SrCrCl4 in I4/mcm, #140, element: Cr by PBEsol+U+V (U and V by linear response) → maximum local magnetic moment (PBEsol+U+V) 3.46 μB
IrP2 in P21/c, element: Ir by PBEsol+U+V (U and V by linear response) → maximum local magnetic moment (PBEsol+U+V) 0.00 μB
Mn4AsBr5 in Cm, #8, element: Mn by PBEsol+U+V (U and V by linear response) → maximum local magnetic moment (PBEsol+U+V) 4.43 μB
Na2WTcO6 in P21/m, element: Tc by PBEsol+U+V (U and V by linear response) → maximum local magnetic moment (PBEsol+U+V) 1.51 μB
Mn2O(SO4) in I41/amd, #141, element: Mn by PBEsol+U+V (U and V by linear response) → maximum local magnetic moment (PBEsol+U+V) 4.15 μB
zircon-type yttrium chromate(V), element: Cr by PBEsol+U+V (U and V by linear response) → maximum local magnetic moment (PBEsol+U+V) 0.83 μB
CoMnF4 in Cmmm, #65, element: Mn by PBEsol+U+V (U and V by linear response) → maximum local magnetic moment (PBEsol+U+V) 4.23 μB
RbFeSiO4 in Pna21, #33, element: Fe by PBEsol+U+V (U and V by linear response) → maximum local magnetic moment (PBEsol+U+V) 3.69 μB